Simulation summary

PBEsol0 run on ordered Mg0.75Zn0.25O [P3m1], ε_[0001] = +2%, uniaxial finished: calculated smallest valence-to-conduction band gap at the same k-point = 4.388 eV